First-principles data

crystal & symmetry & functional & C11 [GPa] & C12 [GPa] & C13 [GPa] & C33 [GPa] & C44 [GPa] \\
\hline
CaMg2Pb & P4/mmm & PET-MAD-S 1.6 (machine-learned potential) & 26.45 & 40.08 & 26.84 & 47.54 & 9.24 \\